Computed values

We ran r²SCAN on ScMgAu2Al2 (P-3m1) and found that its shear modulus μ is 47.1 GPa, its Young's modulus (Y) is 121 GPa, its Poisson's ratio is 0.29, its calculated density is 8.05 g/cm3, its modulus of hydrostatic compression is 90.5 GPa and its universal anisotropy index A^U is 0.96.
We ran r²SCAN+U on monoclinic Gd1 O4 V2 (C2) and found that its shear modulus μ is 71.3 GPa, its Young's modulus (Y) is 188 GPa, its Poisson's ratio is 0.32, its calculated density is 6.66 g/cm3, its modulus of hydrostatic compression is 169 GPa and its universal anisotropy index A^U is 0.24.